First-principles data

MnCoB8 in P2/m (-1.5% biaxial strain in the (001) plane) was studied in vdW-DF-cx, where its calculated Eg equals 0.0 eV. CdInAlO4 in R3m was studied in PBEsol+U, where its calculated Eg equals 1.0 eV. Within PBEsol, thortveitite-type Sc2Si2O7 is found to have a calculated Eg of 4.2 eV. Within HSE06, ZrSe2 in P-3m1 (remark: doubtful: the step to a band edge, which was taken from another method's bands, may not hold here) is found to have a calculated Eg of 0.6 eV. As measured, it has an optical gap of 1.2 eV (nominal composition, actually Se-deficient, optical measurements). cubic Heusler Mn3Ge was studied in LDA (remark: doubtful), where its calculated Eg equals 0.0 eV. When Mn3Ge (phase not stated) is measured, the band gap is 0 eV (a metal, no gap). Within PBEsol, Ti2TaCu3 in P3m1 (P = 15 GPa) is found to have a calculated Eg of 0.0 eV. Within PBEsol+D3(BJ), ordered In0.75Ga0.25Se in P3m1 is found to have a calculated Eg of 0.2 eV. Na2BiNbO6 in R3 was studied in vdW-DF-C09, where its calculated Eg equals 0.8 eV.